First-principles data

Task: estimate the a collision-limit estimate on PBE0-D3(BJ) with Lindemann falloff result for the gas-phase reaction Rh(EtCp)(CO)2 → Rh(CO)2 + EtCp (remark: not checked against measurements).
Answer: log₁₀ k$_{ub}$ (s⁻¹), upper bound at T = 300 °C and p(N$_{2}$) = 100 Pa -11.9

Task: estimate the PBEsol ΔSCF on r2SCAN+rVV10 geometries result for a Ru atom (in O3Ru; bonded to 3 O, and to 2 Ru of the surface) of reacted RuO4 (split into O2Ru (on Al and Ru) and 2 × O (on Al and Ru)) on clean RuAl(110) surface (surface coverage 1.00 nm⁻²) (remark: not checked against measurements; other products may be lower; less sure for a transition metal in a compound).
Answer: Ru 3d5/2 chemical shift from ruthenium bonded to 4 O in the free RuO$_{4}$ molecule, vacuum-referenced by adding the adsorbate-free surface's work function -9.27 eV

Q: What does RPBE give for F substituting for Si in an off-center position in zirconium disilicide (ZrSi$_{2}$) in Cmcm, No. 63 (Si 4c site with nearest-neighbor Si at 2.60 Å) (remark: not checked against measurements)?
A: The ΔE$_{f}$ relative to the most stable F site (Zr-rich limit set by E$_{f}$ = 0 for a native defect) is 0.06 eV, the ΔE$_{f}$ relative to the most stable F site (Si-rich limit set by E$_{f}$ = 0 for a native defect) is 1.03 eV and the relative formation energy of F (most stable site = 0) at chemical potentials midway between the two limits is 0.06 eV.

Task: estimate the DD-PBE0 on HSE06 geometries result for an Y$_\text{Si}$ center in α-quartz silicon dioxide (charge 0, spin 1/2, about C1 symmetry, nucleus: Si with 4 O at 1.60 to 1.67 Å, 1.67 Å from the atom with the most spin).
Answer: N↑ − N↓ in the atom's Voronoi cell -0.003 electrons

Q: What does r2SCAN+rVV10 give for XeF$_{2}$ on Ge(100)-(2×1) with each dimer atom capped by a single Cl (non-dissociative adsorption, θ = 0.78 nm⁻²) (remark: not checked against measurements; at best metastable, as a reacted form is lower in r2SCAN+rVV10)?
A: The adsorption energy, negative when adsorption is favourable is -0.49 eV.

Task: estimate the transition-state theory on optB88-vdW//r2SCAN+rVV10 result for the reaction [C4H7O]* + Mo(cht)(CO)3 → [C4H7O]Mo(cht)(CO)2* + CO (Mo(cht)(CO)3 = tricarbonyl(cycloheptatriene)molybdenum) at a full inhibitor layer of butanal (bound by butanal → C4H7O* + ½ H2; 5.9 per nm²), less one molecule per cell, on bare Mo(110) (1.54 nm² cell, gas at 10 Pa) (remark: not checked against measurements; a spectator ligand has slipped on or left its metal; an unconfirmed saddle; with estimated vibrations).
Answer: activation energy for reaction out of the adsorbed state from the Arrhenius equation at 250 °C 2.82 eV, log10(k/s⁻¹) from the adsorbed state at 250 °C -17.5, log k$_{b}$ (base 10, backward reaction, s⁻¹) at 250 °C 1.0 and lg of the reactive collision probability at the surface at 250 °C -28.8

Task: estimate the ωB97M-V/SMD//B3LYP-D4 result for the aqueous cleavage of the Si-H bond of Si(OSiH3)3-H (a cluster model of silicon's native oxide) by NH2O⁻ (3 further explicit waters, etchant at 1 mol/L, an alternative to the lowest path found, associative path) (remark: this method missed its lab check).
Answer: maximum Gibbs energy rise from the reactants or any minimum to a later transition state at 25 °C 63.0 kJ mol⁻¹

Q: What does LAK + Landauer transport give for the asymmetric 90° grain boundary (-7 -4 5)/(1 -2 1) in θ-CuAl2 (remark: the same calculation in r2SCAN missed its lab check on pure metals' clean boundaries)?
A: The resistance-area product is 0.889 fΩ m², the R̄ (incident from (-7 -4 5) grain) is 45.9 %, the R̄ (incident from (1 -2 1) grain) is 44.9 % and the areal Landauer conductance is 0.5110 ×10¹⁵ S/m².

Q: What does DFT-r2SCAN give for an O atom (bonded to 2 In and 1 Ga; 3.47 Å from the defect) at an O vacancy (charge +2; the missing O was bonded to 2 In and 1 Ga; nearest metals In at 2.5 Å, In at 2.6 Å, Ga at 2.9 Å, Ga at 3.1 Å and In at 3.5 Å) in a-In-Ga-O (cation ratio In:Ga = 3:1) (remark: such values missed their lab check; a learned potential made the glass)?
A: The ¹⁷O QCC (C_Q) is 5.52 MHz and the EFG asymmetry parameter η is 0.36.

Q: What does PBEsol with a finer k-mesh on r2SCAN+rVV10 geometries give for a shorted capacitor of wurtzite Al0.67Sc0.33N (0001) between Al(111) electrodes (10 cation planes thick, ordered alloy with zigzag chains of the rarer cation, fcc Al strained to fit the film, abrupt single-domain model) (remark: the same calculation in HSE06 missed its lab check; an electrode reconstructed)?
A: The φ$_{Bn}$ at the interface where P points from the electrode into the film is 0.69 eV, the Schottky barrier for electrons Φ$_{Bn}$ (P toward the contact) is 0.83 eV, the p-type SBH (polarization away from the interface) is 2.16 eV and the p-type SBH (polarization into the interface) is 2.02 eV.

Q: What does B2GP-PLYP-D3(BJ)//ωB97X-D3(BJ) give for the gas-phase ion-pair formation e⁻ + FeOF → FeO⁺ + F⁻ + e⁻ (remark: not checked against measurements; a ground state's spin is unsure)?
A: The 0 K thermochemical threshold energy is 10.19 eV.

Q: What does BEEF-vdW on rescaled rev-vdW-DF2 geometries give for one Al atom filling a single Ni vacancy 5.0 Å beneath the Ni/Si-terminated (010) facet of NiSi (shortest axis b, longest axis c) (remark: the same calculation in rev-vdW-DF2 missed its lab check on pure metals)?
A: The Al-for-Ni substitutional energy E$_{subst}$ (reference states: pure solid Al, pure ferromagnetic solid Ni) is 1.87 eV.